Computed values

[PySCF (B3LYP, small basis)] HF/trifluoroacetic acid at 200 °C and 10000 Pa (remark: the pressure is the additive's, beside 1,000 Pa of HF): saddle-point energy with the helper on the nitride surface = -0.44 eV, relative contribution of the additive-assisted pathway to the total nitride etch rate = 0.99, log₁₀ of the etch rate R_nitride in nm·min⁻¹ = -0.84, log₁₀ of the selectivity S for nitride = 4.12